Computed values

RPBE//rev-vdW-DF2 run on HCHO adsorbed on Ru(0001) precovered with 3.1 Me-amd per nm², 1.59 nm² cell, Me-amd: N,N'-dimethylacetamidinate (remark: the same calculation in rev-vdW-DF2 missed its lab check on clean surfaces; the clean surface's cell may differ in width) finished: change in adsorption energy from the clean surface (positive if weaker) = 0.54 eV
optB88-vdW//rev-vdW-DF2 run on CH3CH2OH adsorbed on Mo(110) precovered with 1.1 PhMe per nm², simulation cell of 1.75 nm² in the surface plane (remark: the same calculation in rev-vdW-DF2 missed its lab check on clean surfaces; the clean surface's cell may differ in width) finished: change in adsorption energy from the clean surface (positive if weaker) = 0.06 eV